Computed values

We ran isotropic Eliashberg theory in PBEsol on SrGaSi in P63/mmc and found that its T_c (isotropic Migdal–Eliashberg) is 7.5 K.
When ScPd₃H in Pm3̄m, cubic is calculated with isotropic Eliashberg theory in PBEsol, the T_c (isotropic Migdal–Eliashberg) is 0.0 K.
We ran isotropic Eliashberg theory in PBEsol on IrPtP in F4̄3m, cubic and found that its T_c (isotropic Migdal–Eliashberg) is 5.2 K.
We ran isotropic Eliashberg theory in PBEsol on TiMo₂C₂ in P3̄m1, trigonal and found that its T_c (isotropic Migdal–Eliashberg) is 0.4 K.
When Tl2Cu2Se3 in I4/mmm is calculated with isotropic Eliashberg theory in PBEsol, the T_c (isotropic Migdal–Eliashberg) is 1.0 K.
When half-Heusler MgCuSb is calculated with isotropic Eliashberg theory in PBEsol, the T_c (isotropic Migdal–Eliashberg) is 0.0 K.
We ran isotropic Eliashberg theory in PBEsol on La₃Ge in Pm3̄m, cubic and found that its T_c (isotropic Migdal–Eliashberg) is 10.3 K.
We ran isotropic Eliashberg theory in PBEsol on CaAcRuIr₃ in R3m, rhombohedral and found that its T_c (isotropic Migdal–Eliashberg) is 9.8 K.
When Li2Au3Sn in P-3m1 is calculated with isotropic Eliashberg theory in PBEsol, the T_c (isotropic Migdal–Eliashberg) is 0.8 K.
We ran isotropic Eliashberg theory in PBEsol on Rh2HgBi3 in Fmm2 and found that its T_c (isotropic Migdal–Eliashberg) is 0.4 K.
When ScHf₃CN₃ in Pm3̄m, cubic is calculated with isotropic Eliashberg theory in PBEsol, the T_c (isotropic Migdal–Eliashberg) is 0.7 K.
We ran isotropic Eliashberg theory in PBEsol on ThIrP in P3m1 and found that its T_c (isotropic Migdal–Eliashberg) is 0.8 K.